According to TPSS, CuRb4CsSb2 [R-3m, no. 166] (remark: doubtful: it includes the strain energy of another functional's geometry) has an energy of mixing from Cs5CuSb2 and Rb5CuSb2 in the R-3m structure of -6.709 meV/atom.